RbSiF₅ (space group P-3m1, No. 164)
functional: r²SCAN+rVV10
atomic volume: 15.8 Å³/atom

CsNi12AlTi2O18 (space group C2/m)
functional: r²SCAN+U
atomic volume: 11.3 Å³/atom

MgB₁₂H₁₂ (magnesium closo-dodecaborate) (space group R-3, No. 148)
functional: r2SCAN
atomic volume: 9.5 Å³/atom

Sc3Ir (space group Pnma)
functional: r2SCAN
atomic volume: 21.4 Å³/atom